DFT-PBEsol predicts that CeFS (#129) has a volumetric mass density of 6.111 g cm⁻³, a mean nearest-neighbor separation of 2.634 Å, a lattice parameter a of 3.882 Å, a c-axis lattice parameter of 6.896 Å and an average Ce-site bond length (4 nearest neighbors) of 2.529 Å. In experiments on it, the density is 5.67 g/cm³ (tetragonal PbFCl type, X-ray density) and a = 4.01 Å (PbFCl type, X-ray powder diffraction). r2SCANh predicts that Cd4MnSe4Te (#82) has a largest atomic spin magnetic moment of 4.483 μ_B. rVV10 gives C40H24S2 (#2) (pressurized to 1 GPa) (remark: doubtful) a reciprocal of the direction-averaged inverse hole effective mass of 0.857 m₀. DFT-r2SCAN predicts that ordered SnSe0.6Te0.4 (#12) (pressurized to 1.5 GPa) has a volume of 28.4 Å³ per atom. DFT-r2SCAN predicts that delafossite CuLaO2 (-3% equibiaxial strain in (11-20)) has a strain-induced change in total energy of 20.33 meV per atom and a direction-averaged in-plane stress σip (positive for tension) of -6.108 GPa. vdW-DF3-opt1 gives AsCs2F6Na (#225) an isotropic Poisson ratio (VRH) of 0.272, a polycrystalline P-wave velocity of 3.966 km s⁻¹, a transverse wave speed cT in a polycrystalline solid of 2.221 km s⁻¹ and a Debye temperature ΘD from the average sound velocity of 285.3 K. DFT-r2SCAN gives Ca3GeO (Imma) (-1% uniaxial strain along [100]) a strain-induced change in total energy of 0.839 meV per atom and a uniaxial tensile stress (negative in compression) of -1.298 GPa. HSE06+D3 predicts that C2HgN2S2 (#12) has a computed E_gap of 3.50 eV. DFT-r2SCAN predicts that Co5Cr2W (#65) (remark: doubtful) has a mean density of states in a window of roughly ±0.2 eV centred on EF of 0.737 states/eV per atom, a spin polarisation of the electronic states near the Fermi level of -15.97 %, a G_VRH of 97.64 GPa, a VRH Young's modulus of 248.4 GPa, an isotropic Poisson ratio (VRH) of 0.272 and a polycrystalline P-wave velocity of 5.487 km s⁻¹. DFT-PBEsol gives O3PbSn (#148) (pressurized to 10 GPa) a reciprocal of the direction-averaged inverse hole effective mass of 1.332 m₀. DFT-HSE06 gives CS2 (#136) (remark: doubtful) an electron effective mass of 1.05 m₀. DFT-r2SCAN predicts that Co2NiPdPt2 (#99) ((001) biaxial strain, ε∥ = +1.5%, ε⊥ = 0) has a mean density of states in a window of roughly ±0.2 eV centred on EF of 0.960 states/eV per atom, a spin polarisation of the electronic states near the Fermi level of -70.79 % and a largest atomic spin magnetic moment of 2.245 μ_B. PET-OMat-S (machine-learned potential) predicts that ordered LaIn0.25Ga0.75O3 (#2) (remark: without LO-TO splitting) has an ω_max(Γ) of 627 cm-1. DFT-PBEsol gives NiAs-type MgTe (P63/mmc) (+2% uniaxial strain along [11-20], other dimensions held) an electron effective mass of 0.28 m₀. LAK gives hexagonal B2Nb ([11-20]–[0001] shear strain: +4.5%) a computed E_gap of 0.00 eV. Experimentally, unstrained B2Nb (AlB2 type, P6/mmm) has a band gap of 0 eV (a metal, no gap). DFT-HSE06 gives BaInNi4O7 (#216) (up-up-down-down antiferromagnetic order) a computed E_gap of 0.00 eV. DFT-r2SCAN gives CoHf3NiSi4 (#8) a volumetric mass density of 9.497 g cm⁻³, a mean nearest-neighbor separation of 2.393 Å, a lattice parameter a of 9.689 Å, a cell parameter along the b axis of 3.894 Å, a c-axis lattice parameter of 7.482 Å and an angle β between the conventional lattice vectors a and c of 108.6 degrees. DFT-r2SCAN predicts that CoGa5U (#123) (+0.5% equibiaxial strain in (001)) has a mean density of states in a window of roughly ±0.2 eV centred on EF of 0.467 states/eV per atom, a strain-induced change in total energy of 0.595 meV per atom and a direction-averaged in-plane stress σip (positive for tension) of 1.088 GPa. DFT-r2SCAN gives Nb2N (P42/mnm) a mean density of states in a window of roughly ±0.2 eV centred on EF of 0.703 states/eV per atom. DFT-PBEsol predicts that CdHfO7Si2 (#5) has a median optical excitation energy of 10.15 eV and a reciprocal of the direction-averaged inverse hole effective mass of 2.123 m₀. B3PW91 predicts that BiFS (#129) (in the unit cell of YSF) has a computed E_gap of 2.56 eV. HSEsol+SOC gives Al2C2Cr3Hf (#156) a computed E_gap of 0.00 eV. TASK gives Y3Ga3In2N8 (P2/m) a computed Eg^dir of 2.308 eV. DFT-PBEsol gives monoclinic Cu2S3Si (#9) a volume of 17.0 Å³ per atom. DFT-PBEsol gives Al2Mn5 (#166) (remark: doubtful) a computed E_gap of 0.00 eV. DFT-HSE06 gives Cu2CrSe4 (Aem2) a largest atomic spin magnetic moment of 2.517 μ_B. DFT-PBEsol predicts that Au2Ba3P4 (#12) has a volumetric mass density of 7.136 g cm⁻³, a mean nearest-neighbor separation of 2.656 Å, a lattice parameter a of 11.71 Å, a cell parameter along the b axis of 4.367 Å, a c-axis lattice parameter of 8.476 Å and an angle β between the conventional lattice vectors a and c of 93.46 degrees. DFT-r2SCAN predicts that A15 Nb has a volumetric mass density of 8.335 g cm⁻³, a mean nearest-neighbor separation of 2.723 Å, a lattice parameter a of 5.291 Å and an average distance from the Nb site to the atoms in its nearest-neighbour shell of 3.048 Å. In experiments on Nb (bc cubic, Im-3m), the density is 8.57 g/cm³ (293 K). OFR2 gives CInOY (#186) an onset of the high-absorption region (α ≥ 10/μm) of 2.796 eV, an optical reflectance for 589 nm light of 28.34 %, a refractive index at 589 nm of 3.269, an absorption index k at 589 nm of 0.155, a refractive index at 193 nm of 2.233 and an absorption index k at 193 nm of 1.969. DFT-PBEsol gives rhombohedral La2MnNiO6 a formation energy per atom of -2.58 eV/atom. PBEsol+DMFT gives Hf2Mo3Nb (#166) a computed E_gap of 0.00 eV. DFT-HSE06 gives Mg6O8Sn (#225) (+0.75% equibiaxial strain in (001)) a volume of 10.4 Å³ per atom.